At the ωB97M-V/C-PCM//B3LYP-D4 level, the aqueous cleavage of the Ge-Si bond of Ge(SiH3)3-SiH3 (a cluster model of SiGe) by F⁻ with NH4⁺ (3 further explicit waters, etchant at 1 mol/L, its parts already together, direct path with no adduct) (remark: this method missed its lab check) shows a Gibbs energy change ΔG for forming the prereaction complex from the separated reactants at 25 °C of 42.4 kJ/mol, a Gibbs energy of the first transition state relative to the separated reactants (Ge-F forms, Ge-O forms and Ge-Si breaks, 25 °C) of 196.7 kJ/mol, a relative Gibbs energy ΔG of the intermediate (bond cleaved, incoming group bound to the central atom, 25 °C, separated reactants as zero) of 185.9 kJ/mol, a ΔG of TS2 vs. separated reactants (H transfer, 25 °C) of 196.8 kJ/mol and a G(product complex) − G(separated reactants) at 25 °C of 71.1 kJ/mol.
According to LC-ωPBE-D3(BJ)/SMD//B3LYP-D4, the aqueous oxidation of the Ge-Si bond of Ge(OH)3-SiH3 (a cluster model of SiGe) by H2O2 with HF (3 further explicit waters, etchant at 1 mol/L, its parts already together, multistep oxidation) (remark: this method missed its lab check) has a Gibbs energy change ΔG for forming the prereaction complex from the separated reactants at 25 °C of 14.1 kJ/mol, a free energy of TS1 with respect to the isolated reactants at 25 °C (Si–F formation with 2 H transfers) of 46.7 kJ/mol, a G_rel of the first intermediate (uncleaved bond) at 25 °C, referenced to the free reactants of 21.7 kJ/mol, a ΔG(INT2) vs. separated reactants (bond broken, site left vacant, 25 °C) of 31.3 kJ/mol, a relative free energy of intermediate 3 with respect to the isolated reactants (bond broken and not replaced, at 25 °C) of -0.3 kJ/mol and a Gibbs energy of the fourth transition state relative to the separated reactants (Ge-O forms, O-O breaks and 2 H transfers, 25 °C) of 101.0 kJ/mol.
According to PBE0-D3(BJ)/SMD//B3LYP-D4, the aqueous cleavage of the Ge-N bond of Ge(OH)3-NHGeH3 (a cluster model of germanium oxynitride) by water (+3 explicit H2O, pure H2O, associative) (remark: this method missed its lab check) has a Gibbs energy change ΔG for forming the prereaction complex from the separated reactants at 25 °C of 5.3 kJ/mol, a free energy of TS1 with respect to the isolated reactants at 25 °C (Ge–O formation with 2 H transfers) of 49.1 kJ/mol, a ΔG of the adduct intermediate with respect to the separate reactants at 25 °C of 0.2 kJ/mol, a free energy of the second transition state (Ge–N bond breaking) relative to the isolated reactants at 25 °C of 12.6 kJ/mol and a G(product complex) − G(separated reactants) at 25 °C of 2.7 kJ/mol.
According to r2SCAN-D4/SMD//B3LYP-D4, the aqueous cleavage of the Ge-Si bond of Ge(OH)F2-SiH3 (a cluster model of SiGe) by OH⁻ (3 further explicit waters, etchant at 1 mol/L, associative path) (remark: this method missed its lab check) has a Gibbs energy change ΔG for forming the prereaction complex from the separated reactants at 25 °C of -13.9 kJ/mol, a ΔG_TS1 referenced to the separate reactants (Ge–O bond making and H transfer, T = 25 °C) of 3.7 kJ/mol, a ΔG of the adduct intermediate with respect to the separate reactants at 25 °C of -56.0 kJ/mol, a Gibbs energy of the Ge–Si cleavage/H-transfer transition state TS2 at 25 °C relative to the reactants at infinite separation of 89.9 kJ/mol and a G(product complex) − G(separated reactants) at 25 °C of -82.9 kJ/mol.